DFT results

When C12H8F3N3O (P-1) is calculated with r2SCAN+rVV10 shifted to the HSE06 gap, the refractive index n (λ → ∞) is 1.79, the electronic dielectric constant is 3.22, the RI at 589 nm is 1.86, the birefringence Δn at long wavelengths is 0.491, the birefringence (λ = 589 nm) is 0.578 and the Abbe number (νd) is 17. We ran r2SCAN+U on TiMgNaCl6 (C2/c) and found that its Ti local moment is 0.84 Bohr magnetons. When AlZn2MgY4 (R-3m) is calculated with DFT (r2SCAN), the absolute value of eQV_zz/h at the zinc nucleus is 1.95 MHz, the maximum zinc nuclear quadrupole resonance (NQR) frequency is 0.585 MHz, the zz component of the Al electric-field-gradient tensor in its principal axis system is 0.09 ×10²¹ V/m², the Al quadrupolar asymmetry parameter ηQ is 0.00, the absolute value of eQV_zz/h at the aluminum nucleus is 0.314 MHz and the maximum aluminum nuclear quadrupole resonance (NQR) frequency is 0.094 MHz. We ran hybrid DFT (HSE06) on ThCu2NaCl8 (P-1) and found that its computed band gap is 1.05 eV. We ran DFT (r2SCAN) on AmGeO (R-3m) and found that its electron effective mass mn* (density of states) is 4.4 m₀, its Nc at 300 K is 2.3e+20 cm^-3, its splitting between the lowest CB and the next like-spin CB is 1.20 eV, its hole effective mass is 1.0 m₀, its hole DOS mass mdh is 2.6 m₀ and its VB effective density of states at 300 K is 1.1e+20 cm^-3. When AmNa3Br6 (R3) is calculated with r2SCAN+rVV10, the Am local moment is 5.85 Bohr magnetons. When MnHgTlCl5 (C2/c) is calculated with r2SCAN+U+rVV10, the Tl 6s PDOS per atom integrated over occupied states is 2.0, the normalized first moment of the occupied Tl 6s projected density of states about the VBM is -2.88 eV, the Tl 6p PDOS per atom integrated over occupied states is 0.7, the Hg 5d PDOS per atom integrated over occupied states is 10, the normalized first moment of the occupied Hg 5d projected density of states about the VBM is -5.60 eV and the Mn 3d PDOS per atom integrated over occupied states is 5.2. We ran r2SCAN+rVV10 on Ca2Ge2Bi (P4/mbm) and found that its second-order elastic constant C11 is 97.0 GPa, its second-order elastic constant C12 is 47.4 GPa, its second-order elastic constant C13 is 20.9 GPa, its second-order elastic constant C33 is 103 GPa, its second-order elastic constant C44 is 25.6 GPa and its second-order elastic constant C66 is 30.3 GPa. When Pb3CuZr5 (P63/mcm) is calculated with DFT (r2SCAN), the ρλ figure of merit along the worst transport axis is 45.5 ×10⁻¹⁶ Ω m². We ran r2SCAN+rVV10 on BiICl2 (C2/m) and found that its absolute value of eQV_zz/h at the iodine nucleus is 656 MHz, its maximum iodine nuclear quadrupole resonance (NQR) frequency is 196 MHz, its zz component of the Cl electric-field-gradient tensor in its principal axis system is -10.3 ×10²¹ V/m², its Cl quadrupolar asymmetry parameter ηQ is 0.29, its absolute value of eQV_zz/h at the chlorine nucleus is 20.3 MHz and its maximum chlorine nuclear quadrupole resonance (NQR) frequency is 10.3 MHz. When Al3NiHf3Ge2 (P-62m) is calculated with DFT (r2SCAN), the ρλ figure of merit along the worst transport axis is 51.9 ×10⁻¹⁶ Ω m². When BaPb3Br4F4 (P4mm) is calculated with DFT (r2SCAN), the ΔE(VB1–VB2) is 0.10 eV. We ran r2SCAN+rVV10 on ZnLa2P (Cmcm) and found that its ρλ figure of merit along the worst transport axis is 120 ×10⁻¹⁶ Ω m² and its transport spin polarization is -5 %. We ran DFT (r2SCAN) on Ga2IrMgSr2 (Ibam) and found that its computed band gap is 0.00 eV. When LiLa2HO3 (Immm) is calculated with DFT (r2SCAN), the band gap pressure coefficient is 0.2 meV/GPa, the computed hydrostatic deformation potential of the gap (dE_g/dlnV) is -0.03 eV, the computed change in the smallest direct energy gap per unit volumetric strain is -0.91 eV and the bulk modulus B is 132 GPa. We ran DFT (r2SCAN) on Ga2V3TaC2 (P3m1) and found that its CIELAB lightness L* is 75, its color coordinate a* is -1, its CIELAB b* is -2 and its C* is 2. We ran hybrid DFT (HSE06) on Sc2Co2Si (C2/c) and found that its largest unsigned sphere-projected magnetic moment among cobalt sites is 1.36 Bohr magnetons and its largest unsigned sphere-projected magnetic moment among scandium sites is 0.17 Bohr magnetons. We ran DFT (r2SCAN) on Sn5GaIn8 (I-4) and found that its In 5s PDOS per atom integrated over occupied states is 1.3, its barycentre of the filled part of the In 5s band referenced to the Fermi energy is -4.78 eV, its In 5p PDOS per atom integrated over occupied states is 1.7, its barycentre of the filled part of the In 5p band referenced to the Fermi energy is -3.71 eV, its Ga 4s PDOS per atom integrated over occupied states is 1.3 and its barycentre of the filled part of the Ga 4s band referenced to the Fermi energy is -5.58 eV. We ran r2SCAN+rVV10 on EuFrI3 (Cmcm) and found that its electron effective mass mn* (density of states) is 0.49 m₀, its Nc at 300 K is 8.6e+18 cm^-3, its splitting between the lowest CB and the next like-spin CB is 0.02 eV, its spin splitting between the conduction band edges is 0.42 eV, its hole effective mass is 40 m₀ and its hole DOS mass mdh is 22 m₀. When BaGeWO6 (P-31c) is calculated with DFT (r2SCAN), the absolute value of eQV_zz/h at the oxygen nucleus is 2.66 MHz and the maximum oxygen nuclear quadrupole resonance (NQR) frequency is 0.780 MHz. When PtCo2Y5 (I4/mcm) is calculated with DFT (r2SCAN), the magnitude of the Co spin magnetic moment with spin-orbit coupling is 1.18 Bohr magnetons. When K2NaSbSe4 (I-42m) is calculated with r2SCAN+rVV10, the average QTAIM charge of K is 0.81 e, the average QTAIM charge of Na is 0.85 e, the average QTAIM charge of Sb is 1.17 e and the average QTAIM charge of Se is -0.91 e. We ran r2SCAN+U on CrSbPoO6 (P-31c) and found that its magnetic moment is 0.00 μB per atom. When Fe2Rb2Cl7 (C2/m) is calculated with r2SCAN+U+rVV10, the enthalpy of formation is -1.48 eV/atom. We ran DFT (r2SCAN) on Au4Hf3Ge2 (P-62m) and found that its ħω_p (intraband, unscreened) is 2.62 eV, its unscreened plasma energy (minimum over polarisation directions) is 2.29 eV, its lowest plasmon excitation energy is 13.23 eV, its solar absorptance of an opaque sample is 50 %, its luminous transmittance of a 10 nm thick film is 23 % and its hyperbolic bandwidth is 0.00 eV. We ran DFT (r2SCAN) on CuSrBaGe2Si (Fmmm) and found that its absorption cross section per particle volume (C_abs/V) for a small sphere immersed in water, 400 to 700 nm is 12 μm²/μm³ and its absorption cross section per particle volume (C_abs/V) for a small sphere immersed in water, 700 to 1350 nm is 5.3 μm²/μm³. When TiW2B2 (P4/mbm) is calculated with DFT (r2SCAN), the average Bader volume of Ti is 8.5 Å³, the average Bader volume of W is 14.5 Å³ and the average Bader volume of B is 9.4 Å³. When GaGeMoO6 (P42nm) is calculated with r2SCAN+U, the mean atomic volume is 10.1 Å³/atom. We ran DFT (r2SCAN) on HfBaN2 (I-42d) and found that its second-order elastic constant C11 is 183 GPa, its second-order elastic constant C12 is 63.8 GPa, its second-order elastic constant C13 is 75.0 GPa, its second-order elastic constant C33 is 83.5 GPa, its second-order elastic constant C44 is 40.0 GPa and its second-order elastic constant C66 is 21.9 GPa. We ran r2SCAN+rVV10 on LaMgAuTe3 (P21/m) and found that its average QTAIM charge of La is 1.71 e, its average QTAIM charge of Mg is 1.65 e, its average QTAIM charge of Au is -0.35 e and its average QTAIM charge of Te is -1.00 e. When CaAcAl3O7 (Cmm2) is calculated with DFT (r2SCAN), the first-neighbor distance r(Al–O) is 1.73 Å, the first-neighbor distance r(Ca–O) is 2.42 Å and the first-neighbor distance r(Ac–O) is 2.51 Å. We ran DFT (r2SCAN) on RhNaSeS (R3m) and found that its mean atomic volume is 19.4 Å³/atom.